Simulation summary

- adsorbed Ti(CH3)2 + adsorbed H → adsorbed Ti(CH3) + adsorbed CH4 on Al-terminated Al3Ti(110): harmonic transition-state theory on r²SCAN+rVV10//rev-vdW-DF2 (remark: the same calculation in rev-vdW-DF2 missed its lab check on barriers; the saddle is only one stage's, and another may be higher; a lower minimum lies just before the saddle; DFT didn't follow the whole path) log10 of the forward rate constant in s⁻¹ at 200 °C, per site at unit coverages 4.8, log10 of the forward rate constant in s⁻¹ at 300 °C, per site at unit coverages 6.4, log10 of the forward rate constant in s⁻¹ at 400 °C, per site at unit coverages 7.5
- bond-breaking step that turns adsorbed SiH2F into adsorbed SiHF plus hydrogen adatom on Co/Si-terminated CoSi(100): harmonic transition-state theory on rev-vdW-DF2 (remark: this method missed its lab check on barriers) log10(k_f/s⁻¹) at 200 °C 10.6, log10(k_f/s⁻¹) at 300 °C 11.1, log10(k_f/s⁻¹) at 400 °C 11.4, log10 of the site-normalized backward rate constant in s⁻¹ at unit coverages, 300 °C 13.0
- bond-breaking step that turns adsorbed CH3CNCH2 into adsorbed CH2CNCH2 plus hydrogen adatom on Al/Rh-terminated RhAl(110): harmonic transition-state theory on optB88-vdW//rev-vdW-DF2 (remark: the same calculation in rev-vdW-DF2 missed its lab check on barriers) log10(k_f/s⁻¹) at 200 °C 6.4, log10(k_f/s⁻¹) at 300 °C 7.5, log10(k_f/s⁻¹) at 400 °C 8.3, log10 of the site-normalized backward rate constant in s⁻¹ at unit coverages, 300 °C 5.9
- the reaction SiH3N(CH3)2* → N(CH3)2* + SiH3* on Si-terminated tetragonal MoSi2(112) precovered with 12.1 O per nm², 1.24 nm² cell: harmonic transition-state theory on rev-vdW-DF2 (remark: this method missed its lab check on clean surfaces' barriers; the surface itself rearranges; the layer has a lower arrangement that the search missed; may include a further rebuilding of the surface; may be too fast, as any rise to the separated fragments isn't counted) log10(k_f/s⁻¹) at 200 °C -1.1, log10(k_f/s⁻¹) at 300 °C 1.3, log10(k_f/s⁻¹) at 400 °C 3.0
- loss of one H atom from adsorbed CH3N(CH2)CH3 to the Ir(111) surface, leaving CH3N(CH)CH3* and H*: harmonic transition-state theory on optB88-vdW//rev-vdW-DF2 (remark: the same calculation in rev-vdW-DF2 missed its lab check on barriers) log10(k_f/s⁻¹) at 200 °C 8.5, log10(k_f/s⁻¹) at 300 °C 9.3, log10(k_f/s⁻¹) at 400 °C 9.8, log10 of the site-normalized backward rate constant in s⁻¹ at unit coverages, 300 °C 6.5
- reaction Rh(acac)(cod)* → Rh(CH3C(O)CHC(CH2)O)(cod)* + H* on Rh(111) precovered with 3.8 NH per nm², 1.57 nm² cell, acac: acetylacetonate, cod: 1,5-cyclooctadiene: harmonic transition-state theory on optB88-vdW//rev-vdW-DF2 (remark: the same calculation in rev-vdW-DF2 missed its lab check on clean surfaces' barriers; the barrier may be too high, as the path starts above the reactants' lowest state; may be too fast, as any rise to the separated fragments isn't counted) log10(k_f/s⁻¹) at 200 °C 5.4, log10(k_f/s⁻¹) at 300 °C 6.7, log10(k_f/s⁻¹) at 400 °C 7.7
- reaction Al(acac)(CH3)2* → Al(CH3)2* + acac* on Ru(0001), acac: acetylacetonate: harmonic transition-state theory on rev-vdW-DF2 (remark: this method missed its lab check on barriers; a pose with a barely broken bond is lower; only an estimate, as no saddle converged; further bonds break past the saddle) log10(k_f/s⁻¹) at 200 °C 3.5, log10(k_f/s⁻¹) at 300 °C 5.5, log10(k_f/s⁻¹) at 400 °C 6.9
- the reaction SiHBr* → SiBr* + H* on Si-terminated C49-TiSi2(021) (axes a < c < b): harmonic transition-state theory on rev-vdW-DF2 (remark: this method missed its lab check on barriers) log10(k_f/s⁻¹) at 200 °C 11.3, log10(k_f/s⁻¹) at 300 °C 11.6, log10(k_f/s⁻¹) at 400 °C 11.9, log10 of the site-normalized backward rate constant in s⁻¹ at unit coverages, 300 °C 7.0
- the reaction MoOCl3* + BH2* → MoOCl2* + BH2Cl* on Mo(110): harmonic transition-state theory on optB88-vdW//rev-vdW-DF2 (remark: the same calculation in rev-vdW-DF2 missed its lab check on barriers; only an estimate, as no saddle converged) log10 of the forward rate constant in s⁻¹ at 200 °C, per site at unit coverages 1.0, log10 of the forward rate constant in s⁻¹ at 300 °C, per site at unit coverages 3.0, log10 of the forward rate constant in s⁻¹ at 400 °C, per site at unit coverages 4.5, log10 of the site-normalized backward rate constant in s⁻¹ at unit coverages, 300 °C 8.3
- bond-breaking step that turns adsorbed SiFI into adsorbed SiF plus iodine adatom on Ni/Si-terminated NiSi(111): harmonic transition-state theory on RPBE//rev-vdW-DF2 (remark: the surface itself rearranges; an adsorbate has partly split; the saddle has no imaginary mode on a rigid slab; the saddle is mainly another motion than the bond's breaking) log10(k_f/s⁻¹) at 200 °C 11.0, log10(k_f/s⁻¹) at 300 °C 11.2, log10(k_f/s⁻¹) at 400 °C 11.3
- the reaction SiClOC(CH3)(CHC(CH3)(O))* → acac* + SiCl* on Co/Si-terminated CoSi2(110), acac: acetylacetonate: harmonic transition-state theory on optB88-vdW//rev-vdW-DF2 (remark: the same calculation in rev-vdW-DF2 missed its lab check on barriers) log10(k_f/s⁻¹) at 200 °C 4.6, log10(k_f/s⁻¹) at 300 °C 6.0, log10(k_f/s⁻¹) at 400 °C 7.1, log10 of the site-normalized backward rate constant in s⁻¹ at unit coverages, 300 °C 5.2
- loss of one I atom from adsorbed SiH3I to the Cu(111) surface, leaving SiH3* and I*: harmonic transition-state theory on RPBE//rev-vdW-DF2 (remark: the reactant is unbound in this method, so this means little) log10(k_f/s⁻¹) at 200 °C 11.7, log10(k_f/s⁻¹) at 300 °C 11.8, log10(k_f/s⁻¹) at 400 °C 12.0
- loss of one Br atom from adsorbed SiBr3CH3 to the W(110) surface, leaving SiBr2CH3* and Br*: harmonic transition-state theory on RPBE//rev-vdW-DF2 (remark: the reactant is unbound in this method, so this means little) log10(k_f/s⁻¹) at 200 °C 11.8, log10(k_f/s⁻¹) at 300 °C 12.0, log10(k_f/s⁻¹) at 400 °C 12.1
- reaction Al(iPr-amd)I2* → Al(iPr-amd)I* + I* on Al-terminated θ-CuAl2(001), iPr-amd: N,N'-diisopropylacetamidinate: harmonic transition-state theory on r²SCAN+rVV10//rev-vdW-DF2 (remark: the same calculation in rev-vdW-DF2 missed its lab check on barriers) log10(k_f/s⁻¹) at 200 °C 11.1, log10(k_f/s⁻¹) at 300 °C 11.4, log10(k_f/s⁻¹) at 400 °C 11.6, log10 of the site-normalized backward rate constant in s⁻¹ at unit coverages, 300 °C 9.2, log10 of the reactive uptake coefficient per gas-surface collision at T = 300 °C 0.0
- the reaction SiHN(CH3)2* → SiN(CH3)2* + H* on Si-terminated NiSi2(111): harmonic transition-state theory on rev-vdW-DF2 (remark: this method missed its lab check on barriers) log10(k_f/s⁻¹) at 200 °C 8.8, log10(k_f/s⁻¹) at 300 °C 9.6, log10(k_f/s⁻¹) at 400 °C 10.1, log10 of the site-normalized backward rate constant in s⁻¹ at unit coverages, 300 °C 8.1
- *Al(CH3CH(CH2)CH3)(acac) → *Al(acac) + *CH3CH(CH2)CH3 over IrAl(110) (Al/Ir termination, acac = acetylacetonate), acac: acetylacetonate: harmonic transition-state theory on r²SCAN+rVV10//rev-vdW-DF2 (remark: the same calculation in rev-vdW-DF2 missed its lab check on barriers) log10(k_f/s⁻¹) at 200 °C 3.7, log10(k_f/s⁻¹) at 300 °C 5.7, log10(k_f/s⁻¹) at 400 °C 7.1, log10 of the site-normalized backward rate constant in s⁻¹ at unit coverages, 300 °C 4.8
- reaction Mo((CH3)3CNH)((CH3)3CN)(NH)* → Mo((CH3)3CN)2(NH)* + H* on Mo/N-terminated β-Mo2N(001): harmonic transition-state theory on r²SCAN+rVV10//rev-vdW-DF2 (remark: the same calculation in rev-vdW-DF2 missed its lab check on barriers) log10(k_f/s⁻¹) at 200 °C 4.3, log10(k_f/s⁻¹) at 300 °C 5.9, log10(k_f/s⁻¹) at 400 °C 7.0, log10 of the site-normalized backward rate constant in s⁻¹ at unit coverages, 300 °C 1.3
- scission of chemisorbed Ti(CH3NCH2) into adsorbed Ti and adsorbed CH3NCH2 on N/Ti-terminated TiN(100): harmonic transition-state theory on rev-vdW-DF2 (remark: this method missed its lab check on barriers) log10(k_f/s⁻¹) at 200 °C -7.9, log10(k_f/s⁻¹) at 300 °C -4.3, log10(k_f/s⁻¹) at 400 °C -1.8, log10 of the site-normalized backward rate constant in s⁻¹ at unit coverages, 300 °C 9.3
- the reaction TaNBr* + H* → TaN* + HBr* on N-terminated ε-TaN(10-11): harmonic transition-state theory on r²SCAN+rVV10//rev-vdW-DF2 (remark: the same calculation in rev-vdW-DF2 missed its lab check on barriers; probably too high; only an estimate, as no saddle converged) log10 of the forward rate constant in s⁻¹ at 200 °C, per site at unit coverages -21.8, log10 of the forward rate constant in s⁻¹ at 300 °C, per site at unit coverages -15.5, log10 of the forward rate constant in s⁻¹ at 400 °C, per site at unit coverages -11.1, log10 of the site-normalized backward rate constant in s⁻¹ at unit coverages, 300 °C 10.1
- the reaction CH3CH2CH3* → CH3CH2CH2* + H* on Ni-terminated δ-Ni2Si(100) (axes b < a < c): harmonic transition-state theory on optB88-vdW//rev-vdW-DF2 (remark: the same calculation in rev-vdW-DF2 missed its lab check on barriers) log10(k_f/s⁻¹) at 200 °C 4.1, log10(k_f/s⁻¹) at 300 °C 5.6, log10(k_f/s⁻¹) at 400 °C 6.7, log10 of the site-normalized backward rate constant in s⁻¹ at unit coverages, 300 °C 9.4, log10 of the reactive uptake coefficient per gas-surface collision at T = 300 °C -5.4
- the reaction Ti(N(CH3)2)(Cp)* → Ti(N(CH3)2)* + (Cp)* on Al-terminated γ-TiAl(110): harmonic transition-state theory on r²SCAN+rVV10//rev-vdW-DF2 (remark: the same calculation in rev-vdW-DF2 missed its lab check on barriers; the energy of spin polarization is rev-vdW-DF2's; the slab's lower magnetic state isn't used) log10(k_f/s⁻¹) at 200 °C -10.7, log10(k_f/s⁻¹) at 300 °C -6.4, log10(k_f/s⁻¹) at 400 °C -3.3, log10 of the site-normalized backward rate constant in s⁻¹ at unit coverages, 300 °C 8.0